Relaxed structures from a DFT study of the aqueous cleavage of the Si-Si bond of SiF3-Si(SiH3)2GeH3 (a cluster model of SiGe) by HF2⁻; 3 further explicit waters

They can include metastable forms and fragments. Learned potentials proposed many of the starting structures.

The reactants' complex (5 F, 1 Ge, 16 H, 3 O and 4 Si atoms, charge -1, singlet), relaxed in B3LYP-D4 in a continuum of water:
29
pbc="F F F"
F 0.925 0.691 1.736
Si 1.07 -0.597 0.781
F 1.982 -1.542 1.754
F 2.162 -0.259 -0.352
Si -0.788 -1.869 0.237
Si -0.353 -4.062 0.948
Si -1.117 -1.748 -2.08
Ge -2.659 -0.987 1.443
F -0.229 0.86 -0.636
F -1.278 2.673 0.389
O 1.466 2.04 -2.297
O 0.903 4.211 1.282
O 2.97 3.111 -0.257
H -1.494 -4.946 0.59
H 0.875 -4.596 0.301
H -0.167 -4.109 2.422
H -2.118 -0.708 -2.423
H -1.62 -3.057 -2.578
H 0.161 -1.453 -2.776
H -3.206 0.273 0.748
H -2.251 -0.633 2.886
H -3.775 -2.05 1.495
H -0.829 1.859 -0.053
H 0.965 2.729 -2.758
H 0.801 1.572 -1.734
H 0.121 3.699 0.998
H 1.646 3.822 0.767
H 3.366 2.347 0.188
H 2.47 2.727 -1.02

The products' complex (5 F, 1 Ge, 16 H, 3 O and 4 Si atoms, charge -1, singlet), relaxed in B3LYP-D4 in a continuum of water:
29
pbc="F F F"
F 0.618 -3.552 -1.392
Si 1.218 -2.114 -2.032
F 1.601 -0.589 -2.642
F 1.365 -1.492 -0.44
Si -0.333 1.495 0.868
Si 1.99 1.252 1.111
Si -1.112 2.89 2.584
Ge -0.871 2.493 -1.238
F 2.812 -2.636 -2.017
F 0.964 -2.688 -3.599
O -2.071 -2.326 -0.037
O 0.044 -2.518 1.681
O -0.599 -1.517 -2.026
H 2.691 1.114 -0.189
H 2.326 0.098 1.984
H 2.51 2.483 1.769
H -0.498 4.238 2.451
H -2.591 3.044 2.527
H -0.753 2.349 3.923
H -0.652 1.503 -2.404
H -2.346 2.946 -1.277
H 0.019 3.726 -1.495
H -2.679 -1.626 0.244
H -1.024 0.184 0.965
H 0.039 -1.843 2.377
H 0.619 -2.149 0.976
H -1.405 -2.401 0.694
H -1.186 -1.813 -1.25
H -0.694 -0.553 -2.114

An intermediate (5 F, 1 Ge, 16 H, 3 O and 4 Si atoms, charge -1, singlet), relaxed in B3LYP-D4 in a continuum of water:
29
pbc="F F F"
F 1.761 -1.358 -1.726
Si 0.206 -0.853 -1.242
F -0.408 -2.437 -1.407
F 0.769 0.799 -1.141
Si 0.675 -1.15 1.106
Si -0.392 -3 2.063
Si 2.945 -1.435 1.6
Ge -0.007 0.707 2.458
F -0.203 -0.539 -2.892
F -1.43 -0.301 -0.811
O -1.549 1.565 -3.857
O -0.287 3.153 -0.462
O -2.317 1.982 -1.464
H -0.168 -3.125 3.534
H 0.072 -4.281 1.455
H -1.869 -2.943 1.864
H 3.234 -1.533 3.061
H 3.494 -2.674 0.976
H 3.76 -0.298 1.083
H 0.113 0.449 3.982
H 0.832 1.979 2.173
H -1.483 1.101 2.201
H -2.071 1.939 -2.468
H -0.322 3.259 0.502
H -0.984 0.797 -3.602
H -0.938 2.235 -4.204
H -2.07 1.056 -1.143
H -1.596 2.576 -1.028
H 0.235 2.33 -0.611

An intermediate (5 F, 1 Ge, 16 H, 3 O and 4 Si atoms, charge -1, singlet), relaxed in B3LYP-D4 in a continuum of water:
29
pbc="F F F"
F -1.991 -1.863 0.15
Si -2.196 -0.362 -0.523
F -3.509 -0.288 -1.504
F -3.149 0.084 0.82
Si -0.775 1.472 -0.178
Si 0.922 0.911 1.338
Si -2.003 3.224 0.775
Ge 0.253 2.212 -2.207
F -1.247 -0.904 -1.87
F 4.096 -2.343 1.274
O 2.011 -3.099 0.304
O -0.104 -2.802 2.002
O 1.377 -1.675 -1.921
H 0.356 0.266 2.554
H 1.651 2.136 1.765
H 1.904 -0.022 0.729
H -1.21 4.483 0.788
H -3.249 3.48 0.003
H -2.385 2.911 2.178
H 1.387 1.261 -2.646
H -0.778 2.282 -3.355
H 0.863 3.621 -2.034
H 1.259 -2.976 0.938
H -0.815 -2.444 1.439
H 1.777 -2.561 -0.498
H 3.213 -2.644 0.868
H 0.433 -1.411 -1.906
H 1.858 -0.833 -1.956
H 0.05 -2.117 2.671

An intermediate (5 F, 1 Ge, 16 H, 3 O and 4 Si atoms, charge -1, singlet), relaxed in B3LYP-D4 in a continuum of water:
29
pbc="F F F"
F -1.332 2.407 0.481
Si -2.795 2.085 -0.173
F -3.301 0.556 -0.374
F -2.053 2.015 -1.709
Si 0.197 -1.453 0.156
Si 0.562 -3.773 0.173
Si -1.222 -1.322 2.021
Ge 2.247 -0.789 1.23
F -3.502 2.157 1.333
F -3.711 3.319 -0.701
O -0.264 0.214 -2.456
O 1.893 1.547 -2.497
O 1.439 2.734 -0.114
H 1.655 -4.18 -0.763
H -0.644 -4.537 -0.272
H 0.938 -4.363 1.497
H -2.576 -1.89 1.742
H -1.456 0.085 2.46
H -0.737 -2.04 3.242
H 3.467 -0.822 0.266
H 2.204 0.679 1.754
H 2.692 -1.621 2.469
H 0.632 0.742 -2.526
H 2.66 0.958 -2.418
H -0.155 -0.405 -1.576
H -0.963 0.88 -2.226
H 0.478 2.638 0.021
H 1.832 2.174 0.577
H 1.814 2.004 -1.616

An intermediate (5 F, 1 Ge, 16 H, 3 O and 4 Si atoms, charge -1, singlet), relaxed in B3LYP-D4 in a continuum of water:
29
pbc="F F F"
F 1.256 0.499 1.03
Si 0.938 -1.007 0.266
F 2.5 -0.989 -0.396
F 0.756 -2.635 -0.186
Si -0.121 -0.065 -1.648
Si -1.175 -1.692 -2.959
Si 1.377 1.045 -3.063
Ge -1.818 1.536 -1.108
F -0.56 -1.113 1.137
F 1.066 -0.736 4.219
O -1.011 0.117 3.462
O -0.183 2.405 2.332
O 1.777 -1.751 1.884
H -0.196 -2.69 -3.476
H -1.877 -1.121 -4.144
H -2.193 -2.445 -2.174
H 0.703 1.728 -4.204
H 2.375 0.106 -3.649
H 2.14 2.09 -2.323
H -2.815 0.99 -0.057
H -1.22 2.838 -0.52
H -2.656 1.958 -2.34
H -0.827 2.825 1.74
H 0.113 -0.325 3.932
H -0.828 1.051 3.165
H -1.054 -0.375 2.609
H 0.352 1.826 1.748
H 1.528 -1.361 2.765
H 1.653 -2.711 1.958
